Task: estimate the SevenNet-l3i5 (machine-learned potential) result for HgCdSeTe (#156) (ε_biax = -3% in the (0001) plane).
Answer: energy difference ΔE with respect to the unstrained lattice 12.29 meV/atom and mean in-plane normal stress in the tension-positive convention -1.998 GPa

Task: estimate the HSE06@PBE result for a two-dimensional crystal of BiSbSe₃ (remark: doubtful).
Answer: E_vac − E_VBM 5.94 eV